Y4P3Se [I4/mmm] by rev-vdW-DF2 -> near-Fermi-level density of states (DOS, window half-width ≈ 0.4 eV) 0.224 states/eV per atom